Computed values

BaCoGaN2 (P-1, triclinic) | DFT (r2SCAN) | formation energy: -0.3 eV/atom
Ag2CdGeTe4 (P-421m, tetragonal) | r²SCAN+rVV10 | net magnetization: 0.0 μB/atom
Y2NiSiO6 (Pnma, orthorhombic) | r²SCAN+U | formation energy: -3.1 eV/atom
ZnMnSe2 (I-42d) | DFT (r2SCAN) | max. AM spin splitting: 0.22 eV | average AM spin splitting: 0.025 eV | energy of the lowest non-altermagnetic order relative to the lowest altermagnetic order: 16.6 meV per magnetic atom
YMn2GeC (Cmcm) | DFT (r2SCAN) | volume per atom: 15 Å3/atom
Mn2TiTcO6 (Pc, monoclinic) | r²SCAN+U | compression modulus: 193 GPa
triiron tetraoxide (Fe3O4) (Cc, monoclinic) | r²SCAN+U | formation energy: -1.6 eV/atom; vs observed: Fe3O4 (magnetite, Fd-3m): formation enthalpy = -1118 kJ/mol (298 K)
NaCaAs (F-43m, cubic) | an optimally tuned hybrid (PBE-based, with a spin-orbit correction) | computed direct–fundamental bandgap difference (optimally tuned hybrid functional): 0.01 eV